crystal & symmetry & case & functional & remark & e²Qq/h (⁵⁹Co) [MHz] \\
\hline
diamond cubic Si & Fd-3m, cubic & Co substitutional (Co_Si), charge -1, spin 1, about Cs symmetry, nucleus: Co with 4 Si at 2.31 to 2.33 Å, part of the defect and with the most spin & r2SCAN on HSE06 geometries & not checked against measurements & 58.9 \\